Relaxed structures from a DFT study of interstitial H near the interface of pseudomorphic Al0.25Ga0.75As on GaAs(001)

They can include metastable forms and reference structures, such as a clean host or a free molecule. Learned potentials proposed many of the starting structures, and made any amorphous part.

A periodic cell (Al12As96Ga84H, net moment 1 μB), relaxed in r2SCAN:
193
Lattice="11.3359 0 0 0 11.3359 0 0 0 34.0223" pbc="T T T"
As 1.41 1.419 0.695
As 7.077 1.419 0.695
As 4.249 4.258 0.695
As 9.917 4.258 0.695
As 1.41 7.087 0.695
As 7.078 7.087 0.695
As 4.249 9.925 0.695
As 9.917 9.925 0.695
Ga 2.828 0.005 2.113
Ga 8.496 0.005 2.111
Ga 5.662 2.839 2.112
Ga 11.33 2.839 2.112
Ga 2.828 5.673 2.111
Ga 8.496 5.673 2.113
Ga 5.662 8.507 2.112
Ga 11.33 8.507 2.112
As 4.243 1.425 3.527
As 9.909 1.425 3.525
As 1.408 4.261 3.525
As 7.076 4.259 3.527
As 4.242 7.092 3.526
As 9.911 7.092 3.527
As 1.408 9.927 3.527
As 7.076 9.928 3.526
Ga 5.659 0.009 4.941
Ga 11.324 0.009 4.939
Ga 2.824 2.845 4.938
Ga 8.492 2.842 4.941
Ga 5.658 5.677 4.94
Ga 11.328 5.677 4.942
Ga 2.825 8.51 4.941
Ga 8.493 8.512 4.939
As 1.4 1.434 6.349
As 7.073 1.428 6.357
As 4.238 4.263 6.355
As 9.907 4.262 6.354
As 1.406 7.096 6.357
As 7.072 7.097 6.352
As 4.239 9.93 6.355
As 9.906 9.931 6.355
Ga 2.816 0.018 7.758
Ga 8.489 0.011 7.773
Ga 5.654 2.847 7.769
Ga 11.322 2.847 7.772
Ga 2.822 5.681 7.773
Ga 8.489 5.681 7.765
Ga 5.657 8.513 7.77
Ga 11.323 8.516 7.769
As 4.226 1.433 9.176
As 9.904 1.432 9.188
As 1.402 4.266 9.188
As 7.07 4.268 9.18
As 4.239 7.1 9.187
As 9.902 7.099 9.18
As 1.401 9.944 9.176
As 7.069 9.931 9.187
Ga 5.636 0.013 10.587
Ga 11.321 0.016 10.602
Ga 2.819 2.85 10.602
Ga 8.482 2.852 10.597
Ga 5.657 5.682 10.602
Ga 11.318 5.688 10.597
Ga 2.821 8.534 10.587
Ga 8.488 8.513 10.602
As 1.402 1.432 12.021
As 7.04 1.438 11.992
As 4.235 4.27 12.016
As 9.899 4.271 12.012
As 1.396 7.129 11.992
As 7.07 7.101 12.022
As 4.236 9.934 12.022
As 9.901 9.935 12.016
Ga 2.819 0.016 13.439
Ga 8.446 0.016 13.393
Ga 5.646 2.848 13.437
Ga 11.316 2.854 13.426
Ga 2.819 5.725 13.393
Ga 8.487 5.684 13.438
Ga 5.654 8.517 13.443
Ga 11.323 8.524 13.437
As 9.847 1.434 14.793
As 1.401 4.322 14.793
As 4.237 1.424 14.865
As 7.066 4.264 14.852
As 4.234 7.1 14.854
As 9.906 7.106 14.852
As 1.411 9.933 14.865
As 7.072 9.935 14.855
Ga 11.235 0.001 16.186
Ga 2.834 2.935 16.19
Ga 5.664 0.008 16.29
Ga 8.484 2.847 16.269
Ga 5.653 5.678 16.273
Ga 11.324 5.687 16.265
Ga 2.827 8.507 16.294
Ga 8.494 8.517 16.278
As 1.098 1.735 17.384
As 7.088 1.418 17.699
As 4.248 4.252 17.698
As 9.874 4.301 17.682
As 1.413 7.08 17.699
As 7.087 7.08 17.688
As 4.313 9.862 17.707
As 9.924 9.926 17.7
H 2.091 0.736 18.332
Ga 5.674 2.827 19.119
Ga 11.253 2.918 19.128
Ga 2.836 5.668 19.12
Ga 8.483 5.689 19.113
Ga 0.012 8.499 19.122
Ga 5.704 8.466 19.126
Ga 8.503 11.334 19.12
Ga 3.045 11.131 19.329
As 9.929 1.409 20.538
As 1.429 4.237 20.538
As 7.095 4.243 20.54
As 4.26 7.072 20.547
As 9.925 7.081 20.54
As 7.102 9.906 20.547
As 4.322 1.418 20.61
As 1.43 9.847 20.61
Ga 2.84 2.817 21.977
Ga 8.51 2.822 21.968
Al 0.01 5.658 21.954
Al 5.676 5.652 21.957
Ga 2.847 8.446 22.015
Ga 8.518 8.494 21.971
Al 0.019 11.328 21.96
Al 5.717 11.321 21.996
As 1.421 1.403 23.387
As 7.116 1.404 23.408
As 4.263 4.243 23.383
As 9.931 4.247 23.376
As 1.417 7.041 23.41
As 7.089 7.072 23.377
As 4.269 9.907 23.387
As 9.937 9.917 23.382
Ga 0.006 2.828 24.802
Ga 5.678 2.823 24.803
Ga 2.845 5.64 24.82
Ga 8.509 5.66 24.797
Ga 0.009 8.491 24.803
Ga 5.68 8.49 24.807
Ga 2.847 11.323 24.803
Ga 8.529 11.326 24.818
As 4.257 1.41 26.221
As 9.935 1.414 26.232
As 1.424 4.232 26.233
As 7.094 4.244 26.219
As 4.258 7.076 26.224
As 9.922 7.079 26.22
As 1.426 9.909 26.221
As 7.098 9.909 26.223
Ga 2.841 2.82 27.649
Ga 8.508 2.829 27.643
Al 0.004 5.662 27.631
Al 5.676 5.66 27.633
Ga 2.841 8.494 27.642
Ga 8.508 8.493 27.645
Al 0.013 11.328 27.636
Al 5.676 11.328 27.63
As 1.419 1.405 29.06
As 7.084 1.41 29.051
As 4.259 4.25 29.052
As 9.925 4.252 29.053
As 1.416 7.077 29.051
As 7.085 7.076 29.054
As 4.259 9.919 29.052
As 9.927 9.918 29.052
Ga 0.002 2.831 30.47
Ga 5.671 2.831 30.47
Ga 2.836 5.665 30.469
Ga 8.504 5.665 30.472
Ga 0.003 8.499 30.47
Ga 5.67 8.499 30.47
Ga 2.839 11.33 30.474
Ga 8.505 11.333 30.469
As 4.251 1.418 31.889
As 9.917 1.418 31.887
As 7.085 4.25 31.888
As 1.417 4.25 31.887
As 4.249 7.086 31.887
As 9.918 7.086 31.888
As 1.418 9.917 31.889
As 7.085 9.918 31.887
Al 5.667 0.001 33.299
Al 11.335 0.001 33.298
Ga 2.833 2.835 33.306
Ga 8.5 2.835 33.306
Al 5.666 5.669 33.298
Al 11.335 5.669 33.298
Ga 2.833 8.502 33.307
Ga 8.5 8.503 33.306

A periodic cell (Al12As96Ga84H, charge +1), relaxed in r2SCAN:
193
Lattice="11.3359 0 0 0 11.3359 0 0 0 34.0223" pbc="T T T"
As 1.415 1.416 0.697
As 7.083 1.416 0.697
As 4.254 4.255 0.697
As 9.922 4.254 0.697
As 1.415 7.084 0.697
As 7.083 7.084 0.697
As 4.253 9.922 0.697
As 9.921 9.922 0.697
Ga 2.832 -0.001 2.112
Ga 8.5 -0.001 2.112
Ga 5.667 2.833 2.112
Ga 11.335 2.833 2.112
Ga 2.833 5.668 2.112
Ga 8.501 5.667 2.112
Ga 5.666 8.501 2.112
Ga 11.334 8.501 2.112
As 4.25 1.416 3.528
As 9.917 1.415 3.527
As 7.083 4.25 3.528
As 1.415 4.25 3.528
As 4.249 7.083 3.528
As 9.918 7.083 3.528
As 1.414 9.918 3.527
As 7.082 9.918 3.528
Ga 2.831 2.832 4.938
Ga 8.499 2.831 4.938
Ga 5.664 5.665 4.938
Ga 11.333 5.665 4.939
Ga 2.83 8.499 4.938
Ga 8.498 8.499 4.938
Ga 5.664 11.333 4.939
Ga 11.331 11.331 4.937
As 1.412 1.412 6.352
As 7.081 1.414 6.356
As 4.248 4.248 6.357
As 9.915 4.247 6.356
As 1.413 7.082 6.356
As 7.081 7.081 6.355
As 4.246 9.915 6.356
As 9.914 9.915 6.357
Ga 5.665 2.831 7.766
Ga 11.331 2.826 7.762
Ga 2.83 5.666 7.766
Ga 8.495 5.662 7.764
Ga 5.662 8.496 7.764
Ga 11.329 8.495 7.766
Ga 2.825 11.332 7.762
Ga 8.494 11.33 7.766
As 4.242 1.413 9.18
As 9.912 1.411 9.184
As 1.412 4.242 9.18
As 7.08 4.248 9.188
As 4.247 7.08 9.188
As 9.911 7.077 9.185
As 1.411 9.913 9.184
As 7.076 9.912 9.185
Ga 2.835 2.836 10.591
Ga 8.498 2.828 10.593
Ga 5.663 5.664 10.599
Ga 11.326 5.65 10.585
Ga 2.828 8.498 10.593
Ga 8.489 8.489 10.592
Ga 5.65 11.326 10.585
Ga 11.324 11.325 10.588
As 1.411 1.412 12.002
As 7.06 1.416 11.999
As 4.247 4.248 12.023
As 9.912 4.243 12.021
As 1.415 7.061 11.999
As 7.077 7.078 12.024
As 4.242 9.913 12.021
As 9.907 9.908 12.011
Ga 2.83 0.016 13.413
Ga 0.015 2.83 13.413
Ga 5.666 2.833 13.431
Ga 2.832 5.667 13.431
Ga 8.494 5.658 13.433
Ga 5.657 8.495 13.433
Ga 11.317 8.454 13.393
Ga 8.454 11.318 13.393
As 9.862 1.438 14.805
As 1.437 9.863 14.805
As 4.252 1.409 14.854
As 7.083 4.245 14.862
As 1.408 4.253 14.854
As 4.244 7.084 14.862
As 9.91 7.072 14.857
As 7.071 9.911 14.857
Ga 11.029 11.03 15.976
Ga 2.907 2.908 16.234
Ga 8.481 2.833 16.302
Ga 5.676 5.677 16.273
Ga 11.331 5.666 16.278
Ga 2.832 8.482 16.302
Ga 8.464 8.464 16.268
Ga 5.665 11.332 16.278
H 0.733 0.732 17.081
As 7.069 1.415 17.703
As 4.279 4.28 17.717
As 9.918 4.254 17.7
As 1.414 7.07 17.703
As 7.074 7.075 17.712
As 4.253 9.918 17.7
As 9.869 9.87 17.73
As 1.642 1.643 17.927
Ga 8.485 0.023 19.131
Ga 5.683 2.846 19.137
Ga 2.845 5.684 19.137
Ga 8.506 5.673 19.131
Ga 0.023 8.486 19.131
Ga 5.672 8.507 19.131
Ga 11.302 2.921 19.214
Ga 2.921 11.303 19.214
As 9.921 7.095 20.548
As 7.094 9.922 20.548
As 4.292 1.441 20.59
As 9.918 1.42 20.553
As 1.44 4.292 20.59
As 7.098 4.258 20.553
As 4.257 7.099 20.553
As 1.419 9.919 20.553
Al 0.007 0.007 21.974
Al 5.698 0.005 21.99
Ga 2.844 2.845 22.005
Ga 8.506 2.843 21.989
Al 0.004 5.699 21.99
Al 5.676 5.677 21.967
Ga 2.842 8.507 21.989
Ga 8.509 8.51 21.981
As 1.418 1.419 23.39
As 7.099 1.422 23.402
As 4.268 4.269 23.394
As 9.931 4.265 23.388
As 1.422 7.1 23.402
As 7.088 7.089 23.384
As 4.264 9.932 23.388
As 9.93 9.931 23.387
Ga 2.842 0.006 24.814
Ga 8.516 0.007 24.82
Ga 0.005 2.843 24.814
Ga 5.677 2.843 24.818
Ga 2.842 5.678 24.818
Ga 8.507 5.676 24.812
Ga 0.006 8.517 24.82
Ga 5.675 8.508 24.812
As 4.255 1.426 26.225
As 9.927 1.427 26.229
As 1.425 4.256 26.225
As 7.094 4.258 26.227
As 4.257 7.095 26.227
As 9.922 7.094 26.224
As 1.426 9.928 26.229
As 7.093 9.923 26.224
Al 0.007 0.008 27.642
Al 5.673 0.005 27.637
Al 0.004 5.674 27.637
Al 5.673 5.675 27.64
Ga 2.839 2.84 27.651
Ga 8.508 2.84 27.652
Ga 2.839 8.508 27.653
Ga 8.506 8.507 27.651
As 1.419 1.42 29.058
As 7.085 1.418 29.055
As 4.26 4.261 29.055
As 9.928 4.261 29.056
As 1.417 7.086 29.055
As 7.085 7.086 29.057
As 4.26 9.929 29.056
As 9.928 9.928 29.055
Ga 2.838 0.004 30.476
Ga 8.505 0.004 30.475
Ga 0.003 2.839 30.476
Ga 5.671 2.838 30.475
Ga 2.837 5.672 30.475
Ga 8.505 5.672 30.476
Ga 0.003 8.506 30.475
Ga 5.671 8.506 30.476
As 4.253 1.422 31.89
As 9.92 1.421 31.89
As 1.421 4.254 31.89
As 7.088 4.253 31.89
As 4.252 7.089 31.89
As 9.921 7.089 31.89
As 1.42 9.921 31.89
As 7.088 9.921 31.89
Al 0.001 0.002 33.3
Al 5.669 0.002 33.301
Ga 2.835 2.836 33.309
Ga 8.503 2.835 33.309
Al 0.001 5.67 33.301
Al 5.669 5.67 33.301
Ga 2.835 8.504 33.309
Ga 8.503 8.504 33.309

A periodic cell (Al12As96Ga84H, charge +1), relaxed in r2SCAN:
193
Lattice="11.3359 0 0 0 11.3359 0 0 0 34.0223" pbc="T T T"
As 1.424 1.414 0.702
As 7.092 1.413 0.702
As 4.262 4.252 0.702
As 9.931 4.252 0.702
As 1.424 7.081 0.701
As 7.092 7.082 0.702
As 4.263 9.92 0.701
As 9.93 9.92 0.702
Ga 0.009 2.833 2.116
Ga 5.677 2.832 2.116
Ga 2.843 5.667 2.116
Ga 8.512 5.667 2.116
Ga 0.009 8.499 2.115
Ga 5.678 8.501 2.116
Ga 2.845 11.335 2.115
Ga 8.511 11.335 2.116
As 4.263 1.413 3.533
As 9.93 1.414 3.533
As 1.427 4.249 3.533
As 7.096 4.248 3.531
As 4.262 7.082 3.533
As 9.931 7.081 3.533
As 1.429 9.915 3.529
As 7.095 9.917 3.533
Ga 2.846 2.831 4.942
Ga 8.513 2.831 4.941
Ga 0.011 5.664 4.944
Ga 5.68 5.664 4.941
Ga 2.845 8.499 4.942
Ga 8.513 8.498 4.942
Ga 0.014 11.33 4.938
Ga 5.68 11.333 4.944
As 1.43 1.409 6.358
As 7.098 1.414 6.362
As 4.265 4.246 6.36
As 9.93 4.246 6.362
As 1.43 7.081 6.361
As 7.098 7.079 6.36
As 4.263 9.914 6.361
As 9.935 9.914 6.358
Ga 0.012 2.822 7.764
Ga 5.682 2.831 7.772
Ga 2.848 5.663 7.767
Ga 8.513 5.662 7.772
Ga 0.012 8.496 7.77
Ga 5.681 8.496 7.767
Ga 2.849 11.332 7.77
Ga 8.522 11.333 7.764
As 4.267 1.412 9.192
As 9.932 1.413 9.194
As 1.433 4.235 9.179
As 7.099 4.245 9.196
As 4.267 7.077 9.189
As 9.932 7.077 9.192
As 1.429 9.915 9.19
As 7.109 9.911 9.179
Ga 2.851 2.833 10.598
Ga 8.516 2.828 10.607
Ga 0.01 5.64 10.582
Ga 5.682 5.662 10.604
Ga 2.848 8.496 10.589
Ga 8.511 8.494 10.598
Ga 0.014 11.33 10.598
Ga 5.704 11.335 10.582
As 1.424 1.42 12.023
As 7.1 1.412 12.031
As 4.266 4.243 12.025
As 9.932 4.244 12.031
As 1.438 7.048 11.993
As 7.101 7.078 12.025
As 4.296 9.906 11.993
As 9.925 9.92 12.023
Ga 2.925 0.046 13.367
Ga 5.681 2.832 13.442
Ga 0.031 2.851 13.447
Ga 2.852 5.657 13.438
Ga 8.512 5.663 13.442
Ga 11.299 8.418 13.367
Ga 5.687 8.492 13.438
Ga 8.493 11.313 13.447
As 1.644 9.7 14.641
As 9.879 1.465 14.849
As 4.263 1.425 14.877
As 1.424 4.268 14.872
As 7.087 4.258 14.864
As 4.29 7.054 14.86
As 9.919 7.081 14.877
As 7.076 9.92 14.872
H 0.763 10.58 15.534
Ga 5.673 0.006 16.297
Ga 2.844 2.861 16.276
Ga 8.473 2.871 16.309
Ga 0.002 5.671 16.297
Ga 5.687 5.657 16.297
Ga 2.916 8.428 16.332
Ga 8.483 8.5 16.276
Ga 11.033 0.312 16.614
As 7.078 1.425 17.72
As 4.254 4.259 17.716
As 9.919 4.266 17.719
As 1.412 7.087 17.717
As 7.085 7.09 17.716
As 4.257 9.932 17.717
As 1.45 1.478 17.769
As 9.866 9.895 17.769
Ga 5.664 2.844 19.143
Ga 2.837 5.676 19.142
Ga 8.501 5.68 19.143
Ga 5.668 8.507 19.142
Ga 8.46 0.018 19.184
Ga 11.326 2.884 19.184
Ga 0.021 8.506 19.164
Ga 2.839 11.323 19.164
As 4.248 1.428 20.559
As 9.913 1.431 20.565
As 1.429 4.276 20.579
As 7.087 4.257 20.555
As 4.25 7.094 20.556
As 9.916 7.096 20.559
As 1.42 9.924 20.575
As 7.068 9.915 20.579
Al 5.658 0.011 21.986
Al 11.332 0.012 21.983
Ga 2.836 2.84 21.997
Ga 8.497 2.847 21.995
Al 5.67 5.674 21.973
Al 11.333 5.686 21.986
Ga 2.841 8.503 21.997
Ga 8.504 8.508 21.997
As 1.413 1.42 23.396
As 7.08 1.421 23.395
As 4.259 4.263 23.393
As 9.923 4.264 23.395
As 1.415 7.091 23.4
As 7.081 7.085 23.393
As 4.253 9.929 23.4
As 9.924 9.931 23.396
Ga 2.832 0.006 24.822
Ga 8.502 0.008 24.819
Ga 0 2.842 24.819
Ga 5.669 2.842 24.819
Ga 2.837 5.673 24.819
Ga 8.502 5.675 24.819
Ga 0.002 8.512 24.822
Ga 5.671 8.507 24.819
As 4.252 1.424 26.23
As 9.919 1.425 26.23
As 1.422 4.254 26.23
As 7.089 4.255 26.231
As 4.253 7.091 26.23
As 9.92 7.092 26.23
As 1.42 9.924 26.234
As 7.09 9.922 26.23
Al 0.002 0.006 27.644
Al 5.671 0.005 27.642
Al 0.003 5.673 27.642
Al 5.671 5.673 27.643
Ga 2.837 2.839 27.656
Ga 8.505 2.839 27.656
Ga 2.838 8.506 27.656
Ga 8.505 8.507 27.656
As 1.417 1.417 29.061
As 7.085 1.416 29.06
As 4.26 4.258 29.06
As 9.928 4.259 29.06
As 1.418 7.084 29.06
As 7.086 7.084 29.06
As 4.26 9.926 29.06
As 9.928 9.927 29.06
Ga 2.839 0.003 30.479
Ga 8.507 0.003 30.479
Ga 0.005 2.837 30.479
Ga 5.673 2.837 30.479
Ga 2.839 5.67 30.479
Ga 8.507 5.671 30.479
Ga 0.005 8.505 30.479
Ga 5.673 8.505 30.479
As 4.257 1.419 31.894
As 9.925 1.419 31.894
As 1.425 4.251 31.894
As 7.093 4.251 31.894
As 4.257 7.087 31.894
As 9.925 7.087 31.894
As 1.425 9.919 31.895
As 7.093 9.919 31.894
Al 0.007 0.001 33.305
Al 5.676 0.001 33.304
Ga 2.841 2.835 33.312
Ga 8.509 2.835 33.312
Al 0.007 5.669 33.304
Al 5.675 5.669 33.305
Ga 2.842 8.502 33.312
Ga 8.509 8.503 33.312

A periodic cell (Al12As96Ga84H, charge +1), relaxed in r2SCAN:
193
Lattice="11.3359 0 0 0 11.3359 0 0 0 34.0223" pbc="T T T"
As 1.423 1.419 0.697
As 7.091 1.419 0.696
As 4.262 4.258 0.696
As 9.93 4.258 0.696
As 1.423 7.087 0.696
As 7.091 7.087 0.696
As 4.262 9.926 0.696
As 9.93 9.926 0.696
Ga 2.842 0.005 2.113
Ga 8.51 0.005 2.113
Ga 0.008 2.839 2.113
Ga 5.676 2.839 2.113
Ga 2.842 5.673 2.113
Ga 8.51 5.673 2.113
Ga 0.008 8.507 2.113
Ga 5.676 8.507 2.113
As 4.258 1.423 3.527
As 9.925 1.423 3.527
As 1.423 4.259 3.527
As 7.091 4.258 3.527
As 4.258 7.091 3.527
As 9.926 7.091 3.527
As 1.423 9.926 3.527
As 7.091 9.926 3.527
Ga 0.005 0.007 4.938
Ga 5.674 0.007 4.94
Ga 2.84 2.842 4.937
Ga 8.508 2.84 4.939
Ga 0.006 5.675 4.94
Ga 5.674 5.675 4.939
Ga 2.84 8.508 4.939
Ga 8.508 8.509 4.938
As 1.42 1.427 6.352
As 7.09 1.425 6.356
As 4.255 4.259 6.356
As 9.923 4.259 6.356
As 1.422 7.093 6.356
As 7.089 7.093 6.354
As 4.255 9.927 6.356
As 9.923 9.927 6.356
Ga 2.836 0.011 7.761
Ga 8.506 0.008 7.767
Ga 0.004 2.842 7.765
Ga 5.672 2.843 7.766
Ga 2.839 5.677 7.767
Ga 8.506 5.677 7.764
Ga 0.004 8.511 7.766
Ga 5.673 8.51 7.765
As 4.25 1.427 9.181
As 9.922 1.427 9.185
As 1.42 4.26 9.185
As 7.088 4.262 9.184
As 4.255 7.095 9.185
As 9.92 7.095 9.184
As 1.419 9.932 9.181
As 7.087 9.927 9.185
Ga 0.001 0.009 10.593
Ga 5.664 0.009 10.588
Ga 2.838 2.845 10.593
Ga 8.505 2.845 10.59
Ga 0.002 5.678 10.59
Ga 5.673 5.679 10.595
Ga 2.838 8.519 10.587
Ga 8.504 8.51 10.595
As 1.421 1.426 12.013
As 7.077 1.429 12.002
As 4.253 4.264 12.015
As 9.919 4.264 12.012
As 1.417 7.106 12.002
As 7.087 7.096 12.02
As 4.254 9.929 12.017
As 9.919 9.93 12.015
Ga 2.836 0.011 13.422
Ga 8.482 0.007 13.406
Ga 0.002 2.845 13.412
Ga 5.675 2.848 13.421
Ga 2.841 5.702 13.405
Ga 8.504 5.679 13.427
Ga 0 8.508 13.421
Ga 5.67 8.513 13.43
As 4.261 1.421 14.846
As 9.89 1.436 14.817
As 1.413 4.292 14.816
As 7.086 4.262 14.849
As 9.92 7.099 14.849
As 1.427 9.921 14.846
As 4.253 7.097 14.854
As 7.086 9.929 14.854
Ga 2.888 2.923 16.192
Ga 11.261 11.295 16.189
Ga 5.693 0.028 16.269
Ga 8.499 2.849 16.263
Ga 5.675 5.679 16.264
Ga 11.334 5.684 16.259
Ga 2.819 8.489 16.272
Ga 8.505 8.509 16.268
As 1.206 1.64 17.465
As 7.109 1.418 17.695
As 4.269 4.263 17.7
As 9.897 4.289 17.683
As 1.425 7.07 17.695
As 7.099 7.082 17.687
As 4.308 9.877 17.672
As 9.925 9.918 17.701
H 2.086 0.758 18.359
Ga 8.513 -0.001 19.123
Ga 5.705 2.842 19.097
Ga 2.849 5.67 19.122
Ga 8.499 5.684 19.123
Ga 0.006 8.479 19.097
Ga 5.714 8.47 19.13
Ga 11.27 2.914 19.154
Ga 3.156 11.029 19.439
As 9.93 1.413 20.543
As 1.44 4.249 20.544
As 7.103 4.247 20.543
As 4.267 7.079 20.545
As 9.932 7.086 20.543
As 7.108 9.913 20.546
As 4.319 1.452 20.595
As 1.404 9.858 20.594
Al 0.014 0.015 21.979
Ga 2.829 2.836 22.002
Ga 8.519 2.835 21.978
Al 0.014 5.666 21.961
Al 5.685 5.662 21.962
Ga 2.862 8.456 22.02
Ga 8.522 8.499 21.979
Al 5.725 11.327 22.001
As 1.428 1.408 23.399
As 7.116 1.418 23.403
As 4.272 4.253 23.384
As 9.939 4.256 23.381
As 1.421 7.059 23.404
As 7.097 7.077 23.379
As 4.276 9.919 23.389
As 9.942 9.922 23.382
Ga 0.01 2.838 24.815
Ga 5.684 2.833 24.815
Ga 2.853 5.656 24.823
Ga 8.517 5.668 24.807
Ga 0.015 8.502 24.815
Ga 5.69 8.495 24.813
Ga 2.855 11.329 24.819
Ga 8.53 11.332 24.821
As 4.266 1.417 26.225
As 9.937 1.42 26.229
As 1.433 4.244 26.229
As 7.103 4.251 26.222
As 4.266 7.085 26.224
As 9.93 7.086 26.222
As 1.435 9.915 26.225
As 7.105 9.915 26.224
Al 0.018 -0.001 27.641
Al 0.013 5.669 27.637
Al 5.684 5.667 27.639
Al 5.685 11.334 27.637
Ga 2.849 2.83 27.655
Ga 8.515 2.835 27.652
Ga 2.85 8.499 27.652
Ga 8.517 8.5 27.653
As 1.427 1.412 29.058
As 7.094 1.414 29.054
As 4.269 4.256 29.054
As 9.936 4.257 29.054
As 1.425 7.081 29.054
As 7.094 7.081 29.055
As 4.269 9.924 29.054
As 9.937 9.924 29.054
Ga 2.848 0 30.477
Ga 8.515 0.001 30.475
Ga 0.012 2.836 30.476
Ga 5.68 2.835 30.476
Ga 2.846 5.669 30.475
Ga 8.514 5.669 30.476
Ga 0.013 8.503 30.476
Ga 5.681 8.503 30.476
As 4.261 1.421 31.89
As 9.929 1.421 31.889
As 1.429 4.253 31.889
As 7.097 4.253 31.889
As 4.261 7.088 31.889
As 9.929 7.089 31.889
As 1.429 9.92 31.89
As 7.097 9.921 31.889
Al 0.011 0.003 33.301
Al 5.679 0.003 33.301
Ga 2.844 2.837 33.309
Ga 8.512 2.837 33.309
Al 0.01 5.671 33.301
Al 5.678 5.671 33.301
Ga 2.844 8.505 33.31
Ga 8.512 8.505 33.309
